First-principles data

We ran HSE06-D3(BJ)//r2SCAN+rVV10 on the reaction O-Zr(MeCp)2(OMe)* + O3 → O-Zr(MeCp)(OMe)(MeCpO3)* (oxidant's insertion; following O-H* + Zr(MeCp)2Me(OMe) → O-Zr(MeCp)2(OMe)* + CH4; the grafted Zr is bonded to one O of the surface) on α-cristobalite SiO2(101) with 4.9 single silanols per nm² (1.63 nm² cell) (remark: not checked against measurements) and found that its adsorption energy before reaction (negative if bound) is -0.51 eV, its reaction energy (from the separated reactants to the product) is -1.05 eV and its reaction energy (from the separated reactants to the product, at the best site found) is -1.24 eV.
When the gas-phase dissociative electron attachment e⁻ + W(CO)4(py) → W(CO)3(py)⁻ + CO (py: pyridine) is calculated with B2GP-PLYP-D3(BJ)//ωB97X-D3(BJ) (remark: not checked against measurements), the thermochemical threshold energy at 0 K is 0.24 eV.
When Ta-site-substituted KTaO<sub>3</sub> in the perovskite structure (6 Nb per 8 f.u.) (single quasi-random supercell, zero stress) is calculated with LDA (remark: not checked against measurements), the energy relative to 0.25 perovskite KTaO3 + 0.75 perovskite KNbO3 is 2.7 meV per formula unit.
We ran r2SCAN with semicore states on an O atom (bonded to 3 In and 1 Zn at 1.99 to 2.22 Å) in amorphous indium zinc oxide with an atomic In:Zn ratio of 5:1 (no defects, quench #5) (remark: such values missed their lab check; a learned potential made the glass) and found that its quadrupole coupling C_Q of ¹⁷O is -1.16 MHz.
When Al on Ti's site next to Y on Ti's site in anatase TiO2 (space group I41/amd) (charge -1, spin 1/2, about Cs symmetry, nucleus: O with 3 Ti at 1.92 to 2.00 Å, 2.69 Å from the atom with the most spin, mean of 2 alike) is calculated with PBEsol on HSE06 geometries (remark: this charge is never the stable one; the sign means little, as η is near 1), the quadrupole coupling eQVzz/h of ¹⁷O is -1.05 MHz.
When Al substituting for Ge (Al<sub>Ge</sub>) in alpha-quartz GeO<sub>2</sub> (space group No. 152) (spin-polarized, total moment 1 μB at charge state 0 and 0 μB at charge state -1) is calculated with DD-r2SCAN (remark: the carrier changes its orbital on the way; such barriers missed their lab check, and real ones can be far lower), the classical capture barrier from the configuration-coordinate curves (electron capture at charge 0) is 1.69 eV, the Marcus capture barrier (electron capture at charge 0) is 2.23 eV and the Marcus capture barrier (hole capture at charge -1) is 0.29 eV.
We ran rev-vdW-DF2 on the reaction H2* → 2 H* on Mo(110) precovered with 10.7 F per nm² (1.12 nm² cell) (remark: this method missed its lab check on clean surfaces' barriers; the layer has a lower arrangement that the search missed; any barrier to entering the layer is left out) and found that its energy of the transition state relative to the gas-phase reactant is -0.01 eV.
We ran r2SCAN+rVV10 on the reaction N-H* + SiH3Cl → N-SiH3* + HCl (first ligand exchange) on β-Si<sub>3</sub>N<sub>4</sub>(0001) functionalized with 6.0 NH<sub>2</sub> and 6.0 NH per square nanometer (A<sub>cell</sub> = 1.50 nm²) (remark: not checked against measurements) and found that its adsorption energy before reaction (negative if bound) is -0.48 eV, its reaction energy (from the separated reactants to the separated products) is 0.19 eV, its reaction energy (from the separated reactants to the adsorbed products, before desorption) is -0.12 eV and its desorption energy of the gaseous product is 0.31 eV.
When the In–vacancy complex (In<sub>Ga</sub>–V<sub>Ga</sub>) in monoclinic Ga<sub>2</sub>O<sub>3</sub> (charge -2, spin 1/2, on the Ga site with 4 O at a mean 1.84 Å and the Ga site with 6 O at a mean 2.00 Å, about Cs symmetry, nucleus: Ga with 6 O at 1.93 to 2.06 Å, part of the defect, 3.59 Å from the atom with the most spin) is calculated with PBEsol on HSE06 geometries (remark: the isotropic part lacks core polarization), the isotropic ⁶⁹Ga hyperfine coupling a is -8.04 MHz and the axial ⁶⁹Ga hyperfine coupling b (A∥ = a + 2b) is 0.42 MHz.
When the transition state for diffusion of F into the Pd(111) surface (the most weakly bound atom of an adsorbed layer of 10.1 F atoms/nm² (6 per cell), with the others left on the surface, between its most stable site on the surface and that up to 2.15 Å deep) is calculated with rev-vdW-DF2 (remark: rough, as the saddle is mainly a motion of other atoms; the saddle leads to a state with a displaced host atom), the vibrational frequency of F in the fixed host (lower of two modes across the path) is 160 cm⁻¹ and the vibrational frequency of F in the fixed host (higher of two modes across the path) is 255 cm⁻¹.
When O diffusion along the Si-terminated 3C-SiC(111)/Cu(111) coincidence interface (13:9 coincidence cell, rotation angle 13.9°, SiC strained by -1.4% and -1.4%) is calculated with RPBE (remark: the same calculation in r2SCAN missed its lab check; an idealized interface), the energy of the substitutional O above the most stable state of O there is 0.12 eV and the energy of the interstitial O above the most stable state of O there is 0.00 eV.
When substitutional Au (Au<sub>Ge</sub>) in Ge-I (at the measured lattice, charge -1, atom: Ge with 3 Ge at 2.42 to 2.45 Å and 1 Au at 2.43 Å, 2.4 Å from the defect) is calculated with HSE06 ΔSCF on r2SCAN geometries (remark: such values missed their lab check; the ground state's spin is unsure; one k-point can split like atoms by about 0.3 eV), the core-level Ge 2p binding-energy shift (relative to the perfect crystal) is -0.77 eV.
We ran r²SCAN on Zn at an interstitial site (Zn<sub>i</sub>) in periclase (MgO) (at the lowest point of the migration energy curve) (remark: not checked against measurements) and found that its relaxation volume (charge 0) is 30.1 Å³.
When an F atom (bonded to 3 Co of the surface; one of 2 alike) of reacted SF4 (split into F2S (on Co) and 2 × F (on Co)) on bare Co(0001) (coverage 1.19 per nm²) is calculated with RPBE ΔSCF on r2SCAN+rVV10 geometries (remark: not checked against measurements; other products may be lower), the core-level F 1s binding-energy shift (relative to F bonded to S in gaseous SF4, a mean over 4 such atoms, after adding the adsorbate-free surface's work function) is -5.18 eV.
We ran harmonic transition-state theory on rev-vdW-DF2 on the reaction TiCpNCl3* → TiCpCl3* + N* on N/Ti-terminated TiN(100) (remark: this method missed its lab check on barriers; no saddle was found on the path) and found that its log10 of the forward rate constant in s⁻¹ (200 °C) is -16.0, its log10 of the forward rate constant in s⁻¹ (300 °C) is -10.8 and its log10 of the forward rate constant in s⁻¹ (400 °C) is -7.1.
When the reaction Ir(C2H4)2(acac)* → Ir(C2H4)2* + acac* on Ir(111) precovered with 7.4 O per nm² (1.61 nm² cell, acac: acetylacetonate) is calculated with harmonic transition-state theory on rev-vdW-DF2 (remark: this method missed its lab check on clean surfaces' barriers; may be too fast, as any rise to the separated fragments isn't counted), the log10 of the forward rate constant in s⁻¹ (200 °C) is 4.9, the log10 of the forward rate constant in s⁻¹ (300 °C) is 6.8, the log10 of the forward rate constant in s⁻¹ (400 °C) is 8.2 and the log10 of the reaction probability per collision from the gas (300 °C, if the layer doesn't block it) is -0.8.
When the band of the antisymmetric N-C stretch of CH3 bonded to N (mixed with the rock of CH3 bonded to N; the higher in wavenumber of 2 such; 4 modes per cell) at the reacting site after the step Hf(NMe2)4 → Hf(NMe2)3* + NMe2* on bare ruthenium (0001) substrate (1.0 nm² per periodic cell) is calculated with GGA-PBEsol (remark: such values missed their lab check in r2SCAN+rVV10; the product may have lower forms), the harmonic wavenumber (intensity-weighted mean) is 1169 cm-1.
When a Ga atom (bonded to 4 O; 3.51 Å from the defect) at an O vacancy with one H 2.4 Å away (charge -1; as H on metal; the missing O was bonded to 1 In and 2 Ga; the metals nearest to the vacant site are Ga at 1.3 Å, In at 1.9 Å, Ga at 2.2 Å, Ga at 3.6 Å and In at 3.6 Å) in amorphous In-Ga oxide (In:Ga = 1:1) is calculated with HSE06 on r2SCAN geometries (remark: such values missed their lab check; a learned potential made the glass; metals trap two of the electrons, and in HSE06 such forms are almost never as stable as charge +1), the quadrupole coupling C_Q of ⁷¹Ga is 34.1 MHz.
When the C–Mg complex (C<sub>O</sub>–Mg<sub>Hf</sub>) in monoclinic HfO<sub>2</sub> (space group No. 14) (charge +1, spin 1/2, on the O site with 3 Hf at a mean 2.08 Å, about C1 symmetry, nucleus: O with 4 Hf at 2.12 to 2.27 Å and 1 O at 2.42 Å, 2.47 Å from the atom with the most spin) is calculated with r2SCAN on HSE06 geometries (remark: in a test radical the isotropic part was over 25% off the all-electron value), the isotropic ¹⁷O hyperfine coupling a is -11.7 MHz and the axial ¹⁷O hyperfine coupling b (A∥ = a + 2b) is -3.13 MHz.
We ran r2SCAN+rVV10 on the etch step *TaOCl + *Cl → TaOCl2(g) (the Ta is an adatom, and takes Cl from the terrace) on Ta(110) with its terrace covered by 3.3 Cl per nm² (1.23 nm² slab cell) (remark: not checked against measurements; the open-shell product is less sure) and found that its reaction energy (to the separated products) is 5.62 eV, its desorption energy of the gaseous product is 4.95 eV and its desorption energy of the gaseous product (from its lowest adsorbed form found) is 5.03 eV.
When a free-standing 3.01 nm thick (11-20) film of Os (space group P63/mmc) (22 atomic layers, 300 K, current along [0001], by projection on atomic spheres) is calculated with r²SCAN (remark: magnetic here, unlike the bulk, perhaps spuriously; functionals differ widely on its moments), the share of the ballistic conductance (layer 1 from the top) is 6.4 %, the share of the ballistic conductance (layer 2 from the top) is 4.4 %, the share of the ballistic conductance (layer 3 from the top) is 4.2 %, the share of the ballistic conductance (layer 4 from the top) is 4.4 %, the share of the ballistic conductance (layer 5 from the top) is 4.2 % and the share of the ballistic conductance (layer 6 from the top) is 4.3 %.
When substitutional O at a top-layer Si site of the Si-terminated ZrSi<sub>2</sub>(021) surface (unit-cell axes c < a < b, O not retained on the lattice site) is calculated with rev-vdW-DF2, the distance from O to the nearest Zr is 2.19 Å.
When the reaction O-H* + Si2Cl6 → O-Si(SiCl3)Cl2* + HCl (first ligand exchange; SiCl3 = trichlorosilyl) on GaN(0001), 3/4 OH- and 1/4 H<sub>2</sub>O-terminated at the surface Ga atoms (in-plane supercell area 1.05 nm²) is calculated with ωB97M-V//r2SCAN+rVV10 (remark: r2SCAN+rVV10 missed its lab check on barriers; the polar slab has an unscreened field), the transition-state energy (relative to the separated reactants) is 0.07 eV and the overall barrier (largest rise from any state to a later one, desorption included) is 0.58 eV.
When the C–C complex (C<sub>N</sub>–C<sub>N</sub>) in h-BN (space group No. 194) (at the measured lattice, charge -1, spin 1/2, about C2v symmetry, nucleus: B with 2 N at 1.45 to 1.46 Å and 1 C at 1.48 Å, 1.48 Å from the atom with the most spin, mean of 2 alike) is calculated with HSE06 (remark: in a test radical the isotropic part was over 25% off the all-electron value), the isotropic ¹¹B hyperfine coupling a is -10.6 MHz and the axial ¹¹B hyperfine coupling b (A∥ = a + 2b) is -1.90 MHz.